First-principles data

Formula  System  Functional  Remark  C_Q (e²qQ/h) of ¹⁷O [MHz]
InGaZnO4 with an amorphous structure  O atom (bonded to 1 In, 2 Ga and 1 Zn; 3.08 Å from the defect) at an O vacancy holding one H (charge +1; as H on metal; the missing O was bonded to 2 Ga and 1 Zn; nearest metals Ga at 1.8 Å, Zn at 1.8 Å, Ga at 2.9 Å, Zn at 3.8 Å and Ga at 3.9 Å)  LAK on r2SCAN geometries  such values missed their lab check; a learned potential made the glass  3.32